When the reaction Ru(EtCp)2 → C14H17Ru* + H* (by C-H scission; Ru(EtCp)2 = bis(ethylcyclopentadienyl)ruthenium) at a full inhibitor layer of benzenethiol (bound by PhSH → C6H5S* + ½ H2; 1.9 per nm²) on pristine Ru(0001) (lateral cell area 1.57 nm², under 10 Pa of gas) is calculated with transition-state theory on optB88-vdW//r2SCAN+rVV10 (remark: not checked against measurements; assumes that the H is carried off; the inhibitors move aside, over an unknown barrier; with estimated vibrations), the lg(r_net / s⁻¹) per site, competing pathways excluded, T = 150 °C is -2.5, the lg(r_net / s⁻¹) per site, competing pathways excluded, T = 250 °C is -2.4 and the lg(r_net / s⁻¹) per site, competing pathways excluded, T = 350 °C is -2.2.
When the reaction MoOCl4* + H2 → MoHOCl3* + HCl on amorphous MoO3 with 4.1 OH per nm² (a model of molybdenum's native oxide), carrying the product of O-H* + MoCl5 → O-MoCl4* + HCl (with that O pulled off the surface) (supercell area of 1.46 nm²) is calculated with r2SCAN+rVV10 (remark: not checked against measurements; an approximate top, which may be no true saddle; one patch of a glass that a learned potential made; the precursor's own reaction is doubtful), the apparent activation energy relative to the separated reactants is 1.24 eV.